Computed values

formula	symmetry	case	theory	remark	result
4H-SiC	-	(F_C + N_C) complex, 4H polytype, charge +1, spin 1/2, on the hexagonal site of C and the quasi-cubic site of C, about C1 symmetry, nucleus: Si with 3 C at 1.86 to 1.90 Å, with the most spin	DD-PBE0 on HSE06 geometries	this charge is never the stable one; the isotropic part lacks core polarization	²⁹Si isotropic hyperfine coupling constant -380 MHz; anisotropic ²⁹Si hyperfine constant b (A∥ = a + 2b) -51.2 MHz
Ru(0001) (clean surface)	-	tricarbonyl(1,3-cyclohexadiene)ruthenium adsorbed on a full inhibitor layer of bis(dimethylamino)dimethylsilane (bound by SiMe2(NMe2)2 → SiC6H17N2* + ½ H2; 1.9 per nm²), at a gas pressure of 10 Pa, in a 1.57 nm² simulation cell	transition-state theory on r2SCAN+rVV10	not checked against measurements; it binds more strongly between the inhibitors; with estimated vibrations	log10 θ_mol,eq (fractional, non-reactive) at 250 °C -9.3
monoclinic (P21/c) HfO2 with Sc on 6.25% of the cation sites and Ta on 6.25% of the cation sites	-	stress-free, one quasi-random Hf28Sc2Ta2O64 cell	HSE06 hybrid DFT	-	average clamped static dielectric constant 17.5; smallest principal component of the clamped static dielectric tensor 14.6; intermediate principal value of the clamped static dielectric tensor 18.1; largest principal static relative permittivity ε^S 19.8
the reaction SiCl3N(CH3)2* → N(CH3)2* + SiCl3* on Si-terminated NbSi2(10-12)	-	-	optB88-vdW//rev-vdW-DF2	not checked against measurements	reaction energy at infinite separation of the adsorbed species -0.81 eV
SiO₂(101) (α-cristobalite) with a surface hydroxyl density of 4.9 nm⁻² in the form of single silanols	-	etch step (*O)SiF3 + HF(g) → *OH + SiF4(g) (HF breaking the last Si-O back bond, with a neighbouring group of the surface as the proton's relay; once the site has reacted with 2 HF), 1.63 nm² surface cell	ωB97M-V//r2SCAN+rVV10	not checked against measurements	E_ads before reaction (negative = bound) -0.63 eV; E_rxn, isolated reactants to isolated products -0.08 eV; lowest reaction energy found among the sites, separated reactants to separated products -0.13 eV; ΔE_rxn (separated reactants → adsorbed products, before desorption) -0.43 eV; E_des(product) 0.35 eV
SiH₄ adsorption complex on clean Ti(0001)	-	coverage 0.84 per nm², reacted: split into SiH (on Ti) and 3 × H (on Ti), 3 Si-H bonds opened	r2SCAN+rVV10	the slab's magnetism is unchecked; the slab's magnetism is probably much exaggerated	Δφ upon adsorption 0.21 eV; magnitude of the net Hirshfeld spin moment on the adsorbate 0.03 Bohr magnetons
the reaction SiH2Cl2* → SiHCl2* + H* on Si/Ti-terminated Ti5Si3(0001)	-	-	optB88-vdW//rev-vdW-DF2	the same calculation in rev-vdW-DF2 missed its lab check; the saddle has no imaginary mode on a rigid slab; the program warned about an electronic state; it probably has a faster way to split	TS energy vs. gas-phase reactant -2.19 eV
amorphous Si₃N₄ surface with 4.3 NH₂ nm⁻² and 4.3 NH nm⁻²	-	reaction N-H* + SiH(NMe2)3 → N-Si(NMe2)3* + H2 (SiH(NMe2)3 = tris(dimethylamino)silane), at a gas pressure of 10 Pa, in a 1.16 nm² simulation cell	transition-state theory on optB88-vdW//r2SCAN+rVV10	r2SCAN+rVV10 missed its lab check on sticking probabilities; its edge-sharing tetrahedra may be unusually reactive; one patch of a glass that a learned potential made; the adsorbed and transition states count from slightly different forms of the surface; the slab has a lower form; with estimated vibrations	log10 of the site-normalized net reaction rate in s⁻¹ at 150 °C, with competing channels neglected -13.4; log10 of the site-normalized net reaction rate in s⁻¹ at 250 °C, with competing channels neglected -11.3; log10 of the site-normalized net reaction rate in s⁻¹ at 350 °C, with competing channels neglected -9.9; log10 of the site-normalized net reaction rate in s⁻¹ at 450 °C, with competing channels neglected -8.9
InGaZnO₄ with an amorphous structure	-	O atom (of a hydroxyl; neighbours Zn at 2.02 Å (which has 5 O), Zn at 2.08 Å (4 O), In at 2.39 Å (6 O); H at 0.979 Å; 0.98 Å from the defect) at interstitial H (charge +1; as a hydroxyl; nearest metals Zn at 2.4 Å, Zn at 2.5 Å, Zn at 2.5 Å, In at 2.7 Å and Ga at 2.9 Å)	r2SCAN with a full core hole	such values missed their lab check; a learned potential made the glass	shift in the O K-edge absorption threshold with respect to the same atom without the defect 1.92 eV; O K-edge NEXAFS centroid shift referenced to the same atom without the defect 0.82 eV
Mo(CH3NCH2)(N(CH3)2)3 adsorbed on Mo(110) precovered with 14.3 Si per nm²	-	1.75 nm² cell	RPBE//rev-vdW-DF2	the same calculation in rev-vdW-DF2 missed its lab check on clean surfaces; an adsorbed state may be short-lived	E_f (vs. Mo(s), CH₄(g), NH₃(g), H₂(g)) 11.28 eV; E_ads − E_ads(clean surface), positive if weaker 1.36 eV
initially bare W(110), after adsorbing 1.2 Cl per nm²	-	removal of one surface atom as W(g), 0.85 nm² cell	RPBE//r2SCAN+rVV10	not checked against measurements; an upper bound	lowest-energy removal cost among the sites examined, any ligands taken off the surface 9.03 eV
Al₀.₇₅Sc₀.₂₅N, layered hexagonal, buckling suppressed by constraint, Ge dopant on 6.25% and compensating V_cation on 2.08% of cation sites	-	zero stress, one Al₃₂Sc₁₂Ge₃N₄₈ special quasirandom structure (SQS)	r2SCAN meta-GGA	not checked against measurements	unit-cell dimension a 3.398 angstrom; lattice constant c 4.284 angstrom
amorphous In-Ga-Zn-O (In:Ga:Zn = 2:1:1)	-	In atom (bonded to 5 O; 3.27 Å from the defect) at interstitial H (charge +1; as a hydroxyl; nearest metals Zn at 2.5 Å, In at 2.6 Å, In at 2.7 Å, In at 2.9 Å and In at 3.2 Å)	r2SCAN meta-GGA	not checked against measurements; a learned potential made the glass; without the cell's charged background, about 0.2 eV higher per unit of positive charge; with the core hole its sign may differ	In 1s binding energy shift in the initial-state approximation, relative to the In mean in the pristine film 0.03 eV; change in the atom's initial-state In 1s binding energy on introducing the defect 0.06 eV
clean monoclinic HfO₂(-111) slab	-	surface Hf atom (bonded to 6 O, and to F of the adsorbate; 1.3 Å below the adsorbate-free surface's top heavy atom; one of 2 alike) beside reacted SiF4 (split into F3Si (on Hf and O) and F (on Hf)), surface coverage 0.76 nm⁻²	PBEsol ΔSCF on r2SCAN+rVV10 geometries	its lab check passed, but had no case like this; other products may be lower; less sure for a transition metal in a compound	Hf 4f7/2 core-level shift with respect to the substrate line 0.10 eV
a shorted capacitor of tetragonal (P4mm) PbTiO3 (001) between Cu(001) electrodes	-	17 cation planes thick, ending in PbO, fcc Cu strained to fit the film, abrupt single-domain model, planes counted from the interface that the polarization points away from	r2SCAN+rVV10	not checked against measurements; the electrode is strained by up to 8.7%	layer-projected DOS at the Fermi energy, cation layer 7 9.8e-07 per eV per cation; layer-projected DOS at the Fermi energy, cation layer 8 1.8e-06 per eV per cation; layer-projected DOS at the Fermi energy, cation layer 9 2e-07 per eV per cation; layer-projected DOS at the Fermi energy, cation layer 10 3.6e-06 per eV per cation; layer-projected DOS at the Fermi energy, cation layer 11 3.4e-06 per eV per cation; layer-projected DOS at the Fermi energy, cation layer 12 9.6e-05 per eV per cation
solid Ga(C9H15N2)(Me)2 (C9H15N2 has SMILES CC(C)(C)NCc1ccc[n-]1)	-	molecular crystal, sp. gr. P21/c, Z(primitive) = 4, assumed isotypic with the Al analogue	r2SCAN+rVV10//rev-vdW-DF2	the same calculation in rev-vdW-DF2 missed its lab check on differences between like compounds	static sublimation energy without vibrational contributions 119.7 kJ mol⁻¹; molar enthalpy of sublimation at T = 298 K, taken as the electronic sublimation energy minus 2RT 114.7 kJ mol⁻¹
wurtzite Al₀.₆₇Sc₀.₃₃N(0001) capacitor with Zr-terminated ZrB₂(0001) electrodes under short-circuit boundary conditions	-	film thickness: 8 cation planes, alloy order: zigzag minority-cation chains, electrodes: AlB₂-type ZrB₂ strained to the film, interfaces: abrupt, single domain	r2SCAN+rVV10	not checked against measurements	lower principal misfit strain in the electrode fitted to the film (+ tensile, − compressive) 2.8 %; maximum principal strain of the electrode matched to the film (tensile positive) 3.3 %
reaction RhO(hfac)* → Rh(hfac)* + O* on Rh(211)	-	hfac: hexafluoroacetylacetonate	RPBE//rev-vdW-DF2	the barrier may be far too high, as the path may not begin at the reactant's lowest pose; no saddle was found on the path	peak energy of the proposed reaction pathway with respect to the adsorbed reactant 0.40 eV
YAl₃N₄	Cm, No. 8	Mo_Al defect, chemically ordered alloy, host site 2a with 4-fold N coordination, d_avg = 1.95 Å, in the growth limit that most favors the defect, μ_Mo = 0 eV and μ_Al = -1.93 eV vs. the elements	r2SCAN with HSE06 band edges	the host itself is unstable; the chemical potentials are unsure; an unsure finite-size correction; not checked against measurements	E_form at the VBM (q = +3) -4.44 eV
gas-phase ion-pair formation e⁻ + dmbd → CH3CCH2⁺ + CH3CCH2⁻ + e⁻	-	parent molecule: 2,3-dimethyl-1,3-butadiene	CCSD(T)//ωB97X-D3(BJ)	not checked against measurements	thermochemical threshold Eth(0 K) 11.57 eV
an extra H atom in amorphous TaN	-	in one cell, at the most stable site, with nearby atoms Ta 1.90, Ta 1.94, Ta 1.98 Å away, without zero-point energy	PBEsol on rescaled r2SCAN geometries	not checked against measurements; a learned potential made the glass	dissolution energy per atom from gaseous H₂ at the most stable site -0.43 eV
amorphous In-Ga-Zn-O (In:Ga:Zn = 1:1:4)	-	Zn atom (bonded to 4 O; 3.59 Å from the defect) at interstitial H (charge -1; as H on metal; nearest metals Zn at 1.7 Å, Zn at 1.8 Å, Zn at 2.4 Å, Zn at 2.6 Å and Zn at 2.6 Å)	r2SCAN meta-GGA	not checked against measurements; a learned potential made the glass; usually not the lowest form at this charge; without the cell's charged background, about 0.2 eV higher per unit of positive charge; with the core hole its sign may differ	Zn 1s binding energy shift in the initial-state approximation, relative to the Zn mean in the pristine film -0.06 eV; change in the atom's initial-state Zn 1s binding energy on introducing the defect 0.02 eV
electron-impact dissociative attachment of GeFCl₃ gas forming GeCl₃ and F⁻	-	-	ωB97M-V//ωB97X-D3(BJ)	not checked against measurements	thermochemical threshold Eth(0 K) 1.73 eV
amorphous In-Ga oxide (In:Ga = 3:1)	-	In atom (bonded to 5 O; to 6 O without the defect; 2.29 Å from the defect) at an O vacancy (charge +2; the missing O was bonded to 4 In; nearest metals In at 2.3 Å, In at 2.3 Å, In at 2.5 Å, In at 3.0 Å and In at 3.2 Å)	r2SCAN meta-GGA	such values missed their lab check, which had only other elements; a learned potential made the glass; includes a lasting rearrangement of the glass	¹¹⁵In quadrupolar coupling constant C_Q 155 MHz; electric field gradient asymmetry parameter 0.59